Computed values

the bimolecular gas-phase insertion step GeH2 + SiH(CH3)3 → CH3GeH2SiH(CH3)CH3 was studied in ωB97X-D3(BJ), where its Hirshfeld charge on the Si in the product equals 0.26 e and its Hirshfeld charge on the Ge in the product equals 0.20 e.
the gas-phase insertion SiH(N(CH3)2)3 + GeH2 → CH3N(CH3)Si(GeH3)(N(CH3)2)N(CH3)CH3 was studied in ωB97X-D3(BJ), where its Hirshfeld charge on the Si in the product equals 0.36 e and its Hirshfeld charge on the Ge in the product equals 0.12 e.